Computed values

LiAs (space group P21/c), (100) surface, 10.2 Å film by DFT (PBEsol) -> mean nearest-neighbor separation 2.566 Å, slab thickness between the outermost nuclei 7.667 Å, minimum atomic pair distance r$_{min}$ 2.480 Å
Hg$_{2}$SSe (space group I$\bar{4}$2d), (110)-oriented surface, 10.6 Å film by DFT (r2SCAN) -> mean nearest-neighbor separation 2.551 Å, slab thickness between the outermost nuclei 8.982 Å, minimum atomic pair distance r$_{min}$ 2.488 Å
Y$_{5}$RuIr$_{4}$ (space group P4/mmm), (110)-oriented surface, 7.2 Å film by DFT (r2SCAN) -> mean nearest-neighbor separation 2.887 Å, slab thickness between the outermost nuclei 4.967 Å, minimum atomic pair distance r$_{min}$ 2.823 Å
AuIn$_{8}$ (space group I4/mmm), (100)-oriented surface, 14.7 Å film by DFT (r2SCAN) -> mean nearest-neighbor separation 3.094 Å, slab thickness between the outermost nuclei 12.94 Å, minimum atomic pair distance r$_{min}$ 2.946 Å